Calculated properties

| Crystal | Symmetry | Case | Functional | Remark | Result |
|---|---|---|---|---|---|
| clean Ru(0001) surface | - | reaction SiH(NMe2)3 → Si(NMe2)3* + H* (SiH(NMe2)3 = tris(dimethylamino)silane) at a full inhibitor layer of (dimethylamino)trimethylsilane (bound by SiMe3(NMe2) → SiC5H14N* + ½ H2; 1.9 per nm²), 1.57 nm² cell, gas at 10 Pa | transition-state theory on optB88-vdW//r²SCAN+rVV10 | not checked against measurements; from a constrained structure, not a true saddle; the inhibitors move aside, over an unknown barrier; the top may be a constrained point on the way into the layer; with estimated vibrations | Arrhenius activation energy of the reaction from the adsorbed state (250 °C) 0.54 eV; log10 of the rate constant of the reaction from the adsorbed state in s⁻¹ (250 °C) 6.8; log10 of the reverse rate constant in s⁻¹ (250 °C) 5.8; log10 of the reaction probability per collision (250 °C) -5.7 |
| GaP | - | H diffusing interstitially, path: the lowest for long-range travel, charge -1 | DFT (PBEsol) | not checked against measurements | lowest principal value of the saddle's elastic dipole less the ground state's orientation average (positive if it expands the crystal) -5.2 eV; middle principal value of the saddle's elastic dipole less the ground state's orientation average (positive if it expands the crystal) 2.9 eV; highest principal value of the saddle's elastic dipole less the ground state's orientation average (positive if it expands the crystal) 2.9 eV |
| gaseous Ru(CO)5⁻ | - | doublet, anion of: pentacarbonylruthenium | ωB97X-D3(BJ) | - | zero-point energy 1.054 eV |
| MgO | Fm-3m | Sb on Mg's site, charge +1, no free-carrier scattering | PBEsol (partly with r²SCAN force constants) + T-matrix and Boltzmann transport | the same calculation in r2SCAN missed its lab check on dopants that give free carriers; the defect's scattering is probably a little low | lattice thermal conductivity at 300 K (1e17 defects/cm³) 54.2 W/(m K); lattice thermal conductivity at 300 K (1e18 defects/cm³) 53.8 W/(m K); lattice thermal conductivity at 300 K (1e19 defects/cm³) 50.6 W/(m K); lattice thermal conductivity at 300 K (1e20 defects/cm³) 36.0 W/(m K); lattice thermal conductivity at 300 K (1e21 defects/cm³) 14.7 W/(m K) |
| ferroelectric orthorhombic (Pca2_1) HfO2(001) sandwiched between short-circuited Si-terminated NiSi2(001) electrodes | - | 8 cation planes thick, fluorite-type NiSi2 strained to fit the film, abrupt single-domain model, polarization counted from cubic fluorite | PBEsol on r²SCAN+rVV10 geometries | the same calculation in r2SCAN+rVV10 missed its lab check; the electrode is strained by up to 6.7%; an electrode reconstructed; includes any change in the interface's bonding | change in the electron barrier on polarization switching (pointing away from the electrode minus toward it) 0.18 eV |
| InGaZnO4 (amorphous, low density, 5.24 g/cm³) | - | O atom (bonded to 2 Ga; 2.86 Å from the defect) at an O vacancy holding one H (charge +1; as H on metal; the missing O was bonded to 1 In, 1 Ga and 1 Zn; nearest metals Zn at 1.8 Å, In at 2.0 Å, Ga at 2.8 Å, Zn at 3.0 Å and Zn at 3.3 Å) | r2SCAN meta-GGA | such values missed their lab check; a learned potential made the glass; the structure isn't a minimum in HSE06 | quadrupole coupling C_Q of ¹⁷O 4.98 MHz; field-gradient asymmetry η 0.49 |
| conversion of SiF3(OSiH3) and H2O to SiH3(OH) and SiF3(OH) in an aqueous medium | - | undissociated molecules at 1 mol/L in pure water, no explicit solvent | ωB97M-V/C-PCM//B3LYP-D4 | checked against only a few measurements | Gibbs energy of reaction at 25 °C 2.2 kJ/mol |
| otherwise bare Si(001)-(2×1) | - | reaction SiH3* → SiH2* + H* (decomposition of an adsorbed fragment; the group's H moves to a surface Si atom that is three or more bonds from its site, and its Si atom bonds to a surface Ge atom that is bonded to its site) at the two atoms of one dimer (Si-SiH3 and Ge-H), 2.36 nm² cell | r²SCAN+rVV10 | this method missed its lab check on barriers; a bare dimer is flat rather than buckled in some state; a lower path may exist; a spin crossing wasn't calculated; a structure isn't fully relaxed; its electronic state is in doubt | activation barrier 0.89 eV; reverse barrier 0.87 eV |
| Ta(NH3)F5(ads) → Ta(NH2)F5(ads) + H(ads) on ε-TaN(10-11) (N termination) | - | - | harmonic transition-state theory on RPBE//rev-vdW-DF2 | the barrier may be far too high, as the path may not begin at the reactant's lowest pose | log10 of the forward rate constant in s⁻¹ (200 °C) -5.0; log10 of the forward rate constant in s⁻¹ (300 °C) -1.8; log10 of the forward rate constant in s⁻¹ (400 °C) 0.4 |
| Mo | Im-3m, no. 229 | isolated [111] nanowire with a diameter of 0.47 nm, made, 3 atoms per repeat, 300 K, current along the wire | PBEsol on rescaled r²SCAN geometries | not checked against measurements; the relaxation wasn't fully converged; functionals differ widely on its moments | ballistic conductance (Fermi level shifted by -0.2 eV) 6.03 G₀; ballistic conductance (Fermi level shifted by -0.1 eV) 6.60 G₀; ballistic conductance (Fermi level shifted by +0.1 eV) 6.98 G₀; ballistic conductance (Fermi level shifted by +0.2 eV) 6.70 G₀ |
| H solute atom at a CSL interface of Mo(110) and Ti(0001) | - | one solute atom per 1.05 nm², matched at 15:14 surface cells, rotated by 0.4°, Ti strained by 1.4% and -0.6% | RPBE | the same calculation in r2SCAN missed its lab check; an idealized interface, with no sites tried inside the Ti; the partner has distorted; the host has moments that may be an artifact | Rice-Wang change in the work of separation per solute atom (negative if embrittling) (solute on the Ti fracture surface) -0.50 eV |
| hydroxylated α-cristobalite SiO2(101) with 4.9 single silanols per nm² | - | reaction Si-O-H* + HfCl4 → Si-O-HfCl3* + HCl (next cycle's ligand exchange; following O-H* + SiCl4 → O-SiCl3* + HCl and then O-SiCl3* + H2O → O-SiCl2(OH)* + HCl and then O-SiCl2(OH)* + H2O → O-SiCl(OH)2* + HCl and then O-SiCl(OH)2* + H2O → O-Si(OH)3* + HCl; the grafted Si is bonded to one O of the surface), 1.63 nm² cell | rev-vdW-DF2//r²SCAN+rVV10 | not checked against measurements | adsorption energy before reaction (negative if bound) -1.22 eV; reaction energy (from the separated reactants to the separated products) -0.44 eV; reaction energy (from the separated reactants to the adsorbed products, before desorption) -0.71 eV; desorption energy of the gaseous product 0.26 eV |
| Ti(OiPr)4 adsorbed on fluorinated β-Ga2O3(010), with 2.9 terminal F and 8.7 bridging F per nm² | - | coverage 0.49 per nm², intact | r²SCAN+rVV10 | the surface is metastable, as it has a lower form | deformation energy of the surface 1.57 eV; deformation energy of the adsorbate 1.37 eV; interaction energy of the deformed adsorbate and surface -6.42 eV; nonlocal dispersion term of the adsorption energy -1.04 eV |
| a-InGaZnO (In:Ga:Zn = 1:2:1) | - | In atom (neighbours O at 2.09, 2.13, 2.14, 2.16, 2.20 and 2.24 Å; nearest metal In at 3.09 Å), defect-free, quenched sample 1 | r2SCAN meta-GGA | not checked against measurements; a learned potential made the glass | initial-state In 1s binding-energy shift (relative to its element's mean in the defect-free film) -0.62 eV |
| a 5-atom Ru cluster on bare wurtzite ZnO(10-10) | - | lowest form found, unreacted with the surface | rev-vdW-DF2 | the same calculation in r2SCAN+rVV10 missed its lab check; rests on an intact structure that is metastable against reacting with the surface | binding energy per atom against isolated adatoms (positive if bound) 2.35 eV; energy to detach one atom as an isolated adatom 3.41 eV; energy to split into adsorbed clusters of 3 and 2 atoms 3.46 eV |
| gas-phase dissociative ionization e⁻ + AcOEt → CH3CH2OCO + CH3⁺ + 2 e⁻ | - | parent molecule: ethyl acetate | PBE0-D3(BJ)//ωB97X-D3(BJ) | - | thermochemical threshold energy at 0 K 13.91 eV |
| pair of neutral Ni and Ag atoms in vacuum | - | lowest electronic state found, head-on collision, by centre-of-mass energy | scalar-relativistic CCSD(T) | not checked against measurements; less sure, as one determinant describes the pair poorly | distance of closest approach (at 30 eV) 1.335 Å |
| otherwise H-passivated Si(001)-2×1 surface | - | reaction GeH4(g) → GeH3* + H* (dissociative adsorption) at the two atoms of one dimer (bare Si and bare Si), 2.36 nm² cell | HSE06-D3(BJ)//r²SCAN+rVV10 with a CCSD(T) cluster correction | r2SCAN+rVV10 missed its lab check on barriers | activation barrier (from the adsorbed state) 0.42 eV; transition-state energy (relative to the separated reactants) 0.15 eV; reverse barrier 2.66 eV; overall barrier (largest rise from any state to a later one) 0.42 eV |
| C | Fd-3m | Cl on C's site, charge +1, spin 1, about C2v symmetry, nucleus: C with 3 C at 1.48 Å and 1 Cl at 2.03 Å, with the most spin, mean of 2 alike | r²SCAN on HSE06 geometries | - | net spin on the atom (in its Voronoi cell) 0.614 electrons |
| beta-Si3N4 | - | Si-site Cr, charge 0, spin 1, about Cs symmetry, nucleus: Si with 4 N at 1.73 to 1.74 Å, 2.98 Å from the atom with the most spin | r²SCAN on HSE06 geometries | the isotropic part lacks core polarization | isotropic ²⁹Si hyperfine coupling a -12.1 MHz; axial ²⁹Si hyperfine coupling b (A∥ = a + 2b) -1.01 MHz |
| a single Cu adatom at a close-packed step, with Mg in every second site of its edge, of Cu(100) | - | - | transition-state theory on PBEsol with r²SCAN+rVV10's prefactor | the same calculation in r2SCAN+rVV10 missed its lab check on barriers; the adatom is metastable, as it's lower once it enters or rearranges the surface; the added element's arrangement is assumed; the prefactor is assumed, and may be tenfold off | rate per path of descending the step by exchange (25 °C) 1.2e+09 s⁻¹; rate per path of descending the step by exchange (100 °C) 5.9e+09 s⁻¹; rate per path of descending the step by exchange (250 °C) 3.7e+10 s⁻¹; rate per path of descending the step by exchange (400 °C) 1e+11 s⁻¹ |
| H2(a) → 2 H(a) step on a CoSi2(111) slab with Si termination | - | - | rev-vdW-DF2 | the saddle is mainly another motion than the bond's breaking | H-H distance in the transition state (breaking bond) 0.77 Å; magnitude of the transition state's imaginary frequency (rigid slab) 518 cm-1; net Bader charge on the adsorbate in the transition state -0.01 e; zero-point correction to the forward barrier 0.01 eV |
| SiOF2 + F⁻ channel of DEA to gaseous SiF3O | - | - | r²SCAN-D4//ωB97X-D3(BJ) | not checked against measurements | thermochemical threshold energy at 0 K 1.01 eV |
| 2H-MoTe2 | P63/mmc, no. 194 | Mo-site Ru | HSE06 hybrid DFT | - | zero phonon line (electron capture at charge +1) 0.80 eV; relaxation energy (electron capture at charge +1) 0.10 eV; mean phonon energy (electron capture at charge +1) 20 meV; lower bound on the Huang Rhys factor (electron capture at charge +1) 5.2; classical barrier to nonradiative capture (electron capture at charge +1) 1.17 eV; emission peak if radiative (electron capture at charge +1) 0.70 eV |